Computed values

According to AM05, Pb2HfSnO6 (I4mm) (under 2 GPa) has a cell volume per atom of 13.9 Å³ per atom.